Au2BaBr8 (I422); r²SCAN+rVV10; nearest-neighbour bond length d(Au–Br): 2.45 Å; nearest-neighbour bond length d(Ba–Br): 3.30 Å
Ta2VS6 (C2/m); r²SCAN+rVV10; nearest-neighbour bond length d(Ta–S): 2.32 Å; nearest-neighbour bond length d(V–S): 2.44 Å
Sc5CoPd4 (P4/mmm); r²SCAN; nearest-neighbour bond length d(Sc–Co): 2.76 Å; nearest-neighbour bond length d(Sc–Pd): 2.83 Å
HfNTi4 (C2/c); r²SCAN; nearest-neighbour bond length d(Ti–N): 2.06 Å; nearest-neighbour bond length d(Hf–Ti): 2.96 Å
BrCuS2 (P2_1/c); r²SCAN+rVV10; first-neighbor distance r(S–S): 1.95 Å; nearest-neighbour bond length d(Cu–S): 2.22 Å; nearest-neighbour bond length d(Cu–Br): 2.41 Å
Cu2Na2PuS4 (C2/m); r²SCAN; nearest-neighbour bond length d(Cu–S): 2.30 Å; nearest-neighbour bond length d(Pu–S): 2.70 Å; nearest-neighbour bond length d(Na–S): 2.91 Å
Np2O9Rb3Sr (P3m1); r²SCAN+U; nearest-neighbour bond length d(Np–O): 1.96 Å; nearest-neighbour bond length d(Sr–O): 2.45 Å; nearest-neighbour bond length d(Rb–O): 3.04 Å
Bi9Sb (Cm); r²SCAN+rVV10; nearest-neighbour bond length d(Bi–Sb): 2.99 Å; first-neighbor distance r(Bi–Bi): 3.06 Å
Nb2Ru3Sn (Cmmm); r²SCAN; nearest-neighbour bond length d(Nb–Ru): 2.71 Å; nearest-neighbour bond length d(Ru–Sn): 2.75 Å
IrZn4 (Im-3m); r²SCAN; nearest-neighbour bond length d(Ir–Zn): 2.47 Å
Ag2MnSe4Si (Pmn2_1); r²SCAN+rVV10; nearest-neighbour bond length d(Si–Se): 2.27 Å; nearest-neighbour bond length d(Mn–Se): 2.50 Å; nearest-neighbour bond length d(Ag–Se): 2.59 Å
La2NiO6Ti (R-3); r²SCAN+U; nearest-neighbour bond length d(Ti–O): 1.95 Å; nearest-neighbour bond length d(Ni–O): 2.05 Å; nearest-neighbour bond length d(La–O): 2.40 Å
MgPd9V2 (P4/mmm); r²SCAN; nearest-neighbour bond length d(V–Pd): 2.67 Å; first-neighbor distance r(Pd–Pd): 2.73 Å; nearest-neighbour bond length d(Mg–Pd): 2.74 Å
FeBr2·4H2O (P2_1/c); r²SCAN+U+rVV10; nearest-neighbour bond length d(O–H): 0.97 Å; nearest-neighbour bond length d(Fe–O): 2.07 Å; nearest-neighbour bond length d(H–Br): 2.29 Å
Au3Ba3Zn2 (Cmcm); r²SCAN; nearest-neighbour bond length d(Au–Zn): 2.66 Å; nearest-neighbour bond length d(Ba–Au): 3.31 Å; nearest-neighbour bond length d(Ba–Zn): 3.43 Å
Co2SbSc5 (I4/mcm); r²SCAN; first-neighbor distance r(Co–Co): 2.27 Å; nearest-neighbour bond length d(Sc–Co): 2.72 Å; nearest-neighbour bond length d(Sc–Sb): 3.01 Å
LiRbSnTe2 (C2/m); r²SCAN+rVV10; nearest-neighbour bond length d(Li–Te): 2.74 Å; nearest-neighbour bond length d(Sn–Te): 2.92 Å; nearest-neighbour bond length d(Rb–Te): 3.76 Å
AsCCoNa3O7 (P2_1); r²SCAN+U; nearest-neighbour bond length d(C–O): 1.28 Å; nearest-neighbour bond length d(As–O): 1.68 Å; nearest-neighbour bond length d(Co–O): 2.04 Å; nearest-neighbour bond length d(Na–O): 2.27 Å
Fe5Al (P4/mmm); r²SCAN; first-neighbor distance r(Fe–Fe): 2.46 Å; nearest-neighbour bond length d(Fe–Al): 2.53 Å
FeScSi2Zr (C2/m); r²SCAN; nearest-neighbour bond length d(Fe–Si): 2.28 Å; nearest-neighbour bond length d(Sc–Si): 2.72 Å; nearest-neighbour bond length d(Zr–Si): 2.77 Å
PrMnSi (P4/nmm); r²SCAN; nearest-neighbour bond length d(Mn–Si): 2.57 Å; nearest-neighbour bond length d(Pr–Si): 3.11 Å
CsSbSn (P6_3mc); r²SCAN+rVV10; nearest-neighbour bond length d(Sn–Sb): 2.92 Å; nearest-neighbour bond length d(Cs–Sb): 3.77 Å
BeCrNaS3 (Cmcm); r²SCAN; nearest-neighbour bond length d(Be–S): 2.07 Å; nearest-neighbour bond length d(Cr–S): 2.41 Å; nearest-neighbour bond length d(Na–S): 2.91 Å
strontium (Sr) (P6_3/mmc); r²SCAN; first-neighbor distance r(Sr–Sr): 4.31 Å